Computed values

When the reaction Hf(Me2amd)2* + H(Me2amd)(g) → Hf(Me2amd)3* + H* (on O) (Me2amd = N,N'-dimethylacetamidinate) at a top Hf atom (originally bonded to 6 O) on pristine monoclinic HfO2(-111) (1.31 nm² supercell) is calculated with rev-vdW-DF2//r²SCAN+rVV10 (remark: not checked against measurements; a state may be metastable; crowded by its periodic images; the last uptake includes an O atom's return to its site), the ΔE_uptake of the ligand is -0.07 eV. When the reaction Al* + PEt3(g) → Al(PEt3)* at the added Al atom (originally bonded to 5 F) on α-AlF3(01-12) with one added AlF3 unit (1.92 nm² cell) is calculated with RPBE//r²SCAN+rVV10 (remark: not checked against measurements; a state may be metastable), the ΔE_uptake of the ligand is -0.26 eV.